DFT results

Calculations on the gas-phase transition state for the protolysis WOF₄ + HN(CH₃)₂ → WO(N(CH₃)₂)F₃ + HF (on the S = 0 spin surface) with ωB97X-D3(BJ) yield a breaking W–F bond length of 2.55 Å, a Mayer bond index of the breaking W···F bond of 0.17, a breaking H–N bond length of 1.89 Å, a Mayer bond index of the breaking H···N bond of 0.07, a W···N separation in the nascent bond of 1.98 Å and a Mayer bond order (MBO) of the W–N bond being formed of 1.00.